DFT results

## AuP (Imma)
r2SCAN shifted to the HSE06 gap results
na(589 nm): 4.54
real part of the refractive index for E ∥ b at 589 nm: 3.81
refractive index n in the crystallographic c direction at λ = 589 nm: 3.66

## TlSrPO4 (P2_1/m)
r2SCAN+rVV10 shifted to the HSE06 gap results
principal refractive index at 589 nm (6° from a): 1.79
real part of the refractive index for E ∥ b at 589 nm: 1.82
n (λ = 589 nm, E nearly ⊥ ab): 1.83

## C4H16N10O6S (P-1)
r2SCAN+rVV10 shifted to the HSE06 gap results
refractive index n at 3° from [010] (λ = 589 nm): 1.50
principal refractive index at 589 nm (35° from a): 1.71
principal refractive index at 589 nm (axis inclined 27° to c): 1.74

## KTlFeBr5 (C2/c)
r2SCAN+U+rVV10 shifted to the HSE06 gap results
principal refractive index at 589 nm (axis inclined 19° to c): 2.04
principal refractive index at 589 nm (13° from a): 2.14
real part of the refractive index for E ∥ b at 589 nm: 2.22

## RbSO2F (P21/m)
r2SCAN shifted to the HSE06 gap results
principal refractive index at 589 nm (axis inclined 14° to c): 1.48
principal refractive index at 589 nm (30° from a): 1.58
real part of the refractive index for E ∥ b at 589 nm: 1.60

## C20H20Br4O8 (P-1)
r2SCAN+rVV10 shifted to the HSE06 gap results
principal refractive index at 589 nm (axis inclined 32° to c): 1.65
refractive index n at 38° from [010] (λ = 589 nm): 1.81
principal refractive index at 589 nm (31° from a): 3.47

## Ca2PF (Pmmn)
r2SCAN shifted to the HSE06 gap results
na(589 nm): 2.81
real part of the refractive index for E ∥ b at 589 nm: 2.67
refractive index n in the crystallographic c direction at λ = 589 nm: 2.51

## CsPt(HF2)F4 (C2)
r2SCAN shifted to the HSE06 gap results
real part of the refractive index for E ∥ b at 589 nm: 1.54
principal refractive index at 589 nm (15° from a): 1.56
principal refractive index at 589 nm (axis inclined 40° to c): 1.60